DFT results

r2SCAN+rVV10 run on substrate-free ZrO₂ film with a thickness of 8 cation layers, cut parallel to the (011) plane of the polar Pca21 crystal, polarization along c, fluorine substituted for oxygen 2:1 on both surfaces, 3 O replaced per surface per 38 Å² cell (remark: not checked against measurements) finished: mean bond length of F bound to 1 cation (at the polarization's positive face) = 1.93 Å, mean Bader charge of F bound to 1 cation (at the polarization's positive face) = -0.70 e, mean bond length of F bound to 2 cations (at the polarization's positive face) = 2.15 Å, mean Bader charge of F bound to 2 cations (at the polarization's positive face) = -0.76 e, mean bond length of O bound to 3 cations (at the polarization's positive face) = 2.11 Å, mean Bader charge of O bound to 3 cations (at the polarization's positive face) = -1.29 e
r2SCAN+rVV10 run on substrate-free Hf₀.₅Zr₀.₅O₂ film with a thickness of 12 cation layers, cut parallel to the (101) plane of the polar Pca21 crystal, c-axis polarization, plane-by-plane Hf/Zr alternation, 1 extra F⁻ on the + surface and as many F in place of O on the − surface per 37 Å² cell (remark: not checked against measurements) finished: mean bond length of F bound to 1 cation (at the polarization's negative face) = 1.91 Å, mean Bader charge of F bound to 1 cation (at the polarization's negative face) = -0.71 e, mean bond length of O bound to 3 cations (at the polarization's negative face) = 2.12 Å, mean Bader charge of O bound to 3 cations (at the polarization's negative face) = -1.31 e
r2SCAN+rVV10 run on substrate-free HfO₂ film with a thickness of 4 cation layers, cut parallel to the (011) plane of the polar Pca21 crystal, P along c, 1 F⁻ adsorbed on the P+ surface and 1 F substituting for O on the P− surface per 37 Å² (remark: not checked against measurements) finished: mean bond length of F bound to 1 cation (at the polarization's positive face) = 1.90 Å, mean Bader charge of F bound to 1 cation (at the polarization's positive face) = -0.69 e, mean bond length of O bound to 2 cations (at the polarization's positive face) = 1.97 Å, mean Bader charge of O bound to 2 cations (at the polarization's positive face) = -1.24 e, mean bond length of O bound to 3 cations (at the polarization's positive face) = 2.09 Å, mean Bader charge of O bound to 3 cations (at the polarization's positive face) = -1.29 e
r2SCAN+rVV10 run on free-standing (101)-oriented anatase TiO₂ film (I41/amd, 4 cation layers thick), 4 adsorbed HF per face in a 2×1 cell (39 Å²) (remark: not checked against measurements; some molecules are loosely bound and turn easily; sensitive to the arrangement of H) finished: mean bond length of F bound to 1 cation (at the face with the higher vacuum level) = 1.80 Å, mean Bader charge of F bound to 1 cation (at the face with the higher vacuum level) = -0.64 e, mean bond length of F bound to 2 cations (at the face with the higher vacuum level) = 1.99 Å, mean Bader charge of F bound to 2 cations (at the face with the higher vacuum level) = -0.71 e, mean Bader charge of FH bound to no cations (at the face with the higher vacuum level) = -0.05 e, mean bond length of O bound to 3 cations (at the face with the higher vacuum level) = 1.95 Å
r2SCAN+rVV10 run on substrate-free alpha-Ga₂O₃ film (R3̄c corundum) with (011̄2) orientation and 8 layers of cations, orientation given for a 5.0 × 5.0 × 13.4 Å bulk cell, each surface carrying 1 adsorbed HF per 27 Å² (remark: not checked against measurements) finished: mean bond length of F bound to 1 cation (at the surface) = 1.82 Å, mean Bader charge of F bound to 1 cation (at the surface) = -0.76 e, mean bond length of O bound to 3 cations (at the surface) = 1.93 Å, mean Bader charge of O bound to 3 cations (at the surface) = -1.27 e, mean bond length of O bound to 4 cations (at the surface) = 2.01 Å, mean Bader charge of O bound to 4 cations (at the surface) = -1.30 e